{"formula": "BiSc₅Se₄", "sg": "Immm", "xc": "DFT-r2SCAN", "colour CIELAB (L*)": 57, "colour CIELAB (a*)": 5, "colour CIELAB (b*)": -2, "colour CIELAB (C*)": 5}
{"formula": "CsK₂NpO₄", "sg": "C2/m", "xc": "r2SCAN+U", "formation energy [eV per atom]": -2.41}
{"formula": "Nb₆FeIr", "sg": "Pm-3", "xc": "DFT-r2SCAN", "bulk modulus [GPa]": 204}
{"formula": "Cs2RbCeF6", "sg": "P21/c", "xc": "r2SCAN+U", "net magnetic moment [μB per atom]": 0.10}
{"formula": "Ca₄CdTe₅", "sg": "R-3m", "xc": "r2SCAN+rVV10", "energy above hull [meV/atom]": 43, "cohesive energy [eV/atom]": 3.87, "density [g/cm³]": 4.86, "formation energy with spin-orbit coupling [eV/atom]": -1.593}
{"formula": "Hf₃VP₄", "sg": "P3m1", "xc": "DFT-r2SCAN", "states at the Fermi level per eV per atom of its element (Hf 5d)": 0.40, "states at the Fermi level per eV per atom of its element (V 3d)": 0.48, "states at the Fermi level per eV per atom of its element (P 3p)": 0.070}
{"formula": "Ba₃Pd₂Zn₂", "sg": "Immm", "xc": "DFT-r2SCAN", "volume [Å³ per atom]": 30.1}
{"formula": "UPdSb₂", "sg": "P4/nmm", "xc": "DFT-r2SCAN", "mean Bader charge (U) [e]": 1.52, "mean Bader charge (Pd) [e]": -0.57, "mean Bader charge (Sb) [e]": -0.48}
{"formula": "La2MgN2I2", "sg": "I4/mmm", "xc": "r2SCAN+rVV10", "hole mass (in the ab plane) [m_e]": 0.69}
{"formula": "NaCeON", "sg": "R-3m", "xc": "DFT-r2SCAN", "hole mass (in the ab plane) [m_e]": 1.1}
{"formula": "Y₂PdPt₃Al₄", "sg": "P-4m2", "xc": "DFT-r2SCAN", "mean Bader basin volume (Y) [Å³]": 15.6, "mean Bader basin volume (Pd) [Å³]": 23.6, "mean Bader basin volume (Pt) [Å³]": 33.2, "mean Bader basin volume (Al) [Å³]": 7.1}
{"formula": "Hf₂Zr₂Ti₃", "sg": "C2/m", "xc": "DFT-r2SCAN", "interband ε2 (0.5 eV)": 88, "interband ε2 (0.75 eV)": 55, "interband ε2 (1 eV)": 41, "interband ε2 (1.25 eV)": 40, "interband ε2 (1.5 eV)": 35, "interband ε2 (2 eV)": 24}
{"formula": "MgNbRuGa", "sg": "F-43m", "xc": "r2SCAN shifted to the HSE06 gap", "direct absorption at 589 nm [per μm]": 83, "efficiency of an ideal solar cell 0.5 μm thick by direct absorption [%]": 15.5}
{"formula": "NbC₂H₆SeCl₅", "sg": "Cmc2₁", "xc": "r2SCAN+rVV10", "mean electron effective mass [electron masses]": 7.00}
{"formula": "C9H12N4O3", "sg": "P-1", "xc": "r2SCAN+rVV10 shifted to the HSE06 gap", "refractive index at 589 nm (at 36° from a)": 1.59, "refractive index at 589 nm (at 39° from c)": 1.72, "refractive index at 589 nm (at 40° from b)": 1.81}
{"formula": "TaRu₃Al₂", "sg": "P4/mmm", "xc": "DFT-r2SCAN", "mean Bader basin volume (Ta) [Å³]": 12.2, "mean Bader basin volume (Ru) [Å³]": 20.5, "mean Bader basin volume (Al) [Å³]": 5.6}
{"formula": "Mg2Sn3O8", "sg": "P63mc", "xc": "DFT-HSE06", "theoretical band gap [eV]": 3.96}
{"formula": "CaFeGa₄", "sg": "Pmma", "xc": "DFT-r2SCAN", "formation energy [eV per atom]": -0.27}
{"formula": "SrCa₂SbO₆", "sg": "R-3", "xc": "DFT-HSE06", "sizes of the largest moments within atomic spheres (O) [μB]": 0.16}
{"formula": "Ba₂Mg₆Si₃", "sg": "P-62m", "xc": "DFT-r2SCAN", "mean interband ε2 from 800 to 2500 nm": 15}
{"formula": "InAlCrF6", "sg": "C2", "xc": "r2SCAN+U", "electrons per atom (filled shells, In 5s)": 1.9, "band centre from the valence band top (filled shells, In 5s) [eV]": -2.44, "electrons per atom (filled shells, In 5p)": 0.3, "band centre from the valence band top (filled shells, In 5p) [eV]": -6.12, "electrons per atom (filled shells, Al 3p)": 0.5, "band centre from the valence band top (filled shells, Al 3p) [eV]": -7.20}
{"formula": "MnCoNiZn", "sg": "F-43m", "xc": "DFT-r2SCAN", "interband ε2 (3 eV)": 20, "interband ε2 (5 eV)": 6.1}
{"formula": "In₇Sn₅", "sg": "Pmm2", "xc": "DFT-r2SCAN", "electrons per atom (filled shells, In 5s)": 1.4, "band centre from the Fermi level (filled shells, In 5s) [eV]": -4.51, "electrons per atom (filled shells, In 5p)": 1.7, "band centre from the Fermi level (filled shells, In 5p) [eV]": -3.76, "electrons per atom (filled shells, Sn 5s)": 1.6, "band centre from the Fermi level (filled shells, Sn 5s) [eV]": -6.49}
{"formula": "ScTi₂Pt₃", "sg": "P2/m", "xc": "DFT-r2SCAN", "resistivity times mean free path along worst axis [×10⁻¹⁶ Ω m²]": 35.6}
{"formula": "AlGeS", "sg": "R-3m", "xc": "r2SCAN+rVV10", "bulk over shear modulus": 1.61, "longitudinal sound speed [km/s]": 4.82, "transverse sound speed [km/s]": 2.81, "mean sound speed [km/s]": 3.12, "Debye temperature [K]": 331, "minimum lattice thermal conductivity [W/(m K)]": 0.74}
{"formula": "Na₂Hf(BO₃)₂", "sg": "R-3", "xc": "DFT-r2SCAN", "electron density of states mass [m_e]": 0.73, "effective density of conduction states at 300 K [per cm³]": 1.5e+19, "distance to the next conduction band [eV]": 0.42, "hole mass [m_e]": 3.4, "hole density of states mass [m_e]": 9.0, "effective density of valence states at 300 K [per cm³]": 6.7e+20}
{"formula": "Au₂ZrGe", "sg": "P4/mmm", "xc": "DFT-r2SCAN", "absorption of a small sphere in water (400 to 700 nm) [μm²/μm³]": 13, "absorption of a small sphere in water (700 to 1350 nm) [μm²/μm³]": 4.6}
{"formula": "V₁₅Pt", "sg": "Pm-3m", "xc": "DFT-r2SCAN", "mean Bader charge (V) [e]": 0.15, "mean Bader charge (Pt) [e]": -2.19}
{"formula": "CaMn₃(P₂O₇)₂", "sg": "P2₁/c", "xc": "r2SCAN+U", "elastic constant (C44) [GPa]": 50.9, "elastic constant (C55) [GPa]": 43.3, "elastic constant (C66) [GPa]": 49.0, "elastic constant (C15) [GPa]": -5.3, "elastic constant (C25) [GPa]": 4.0, "elastic constant (C35) [GPa]": 10.5}
{"formula": "Sr₃CaMg₃", "sg": "Cmmm", "xc": "DFT-r2SCAN", "formation energy [eV per atom]": 0.01}
{"formula": "Ni4Cu3In", "sg": "Pmma", "xc": "DFT-r2SCAN", "nearest neighbours (Ni–Cu) [Å]": 2.45, "nearest neighbours (Ni–In) [Å]": 2.59}
{"formula": "molybdenum ferrite", "sg": "C2/m", "xc": "r2SCAN+U", "energy above hull [meV/atom]": 0.0, "density [g/cm³]": 5.64}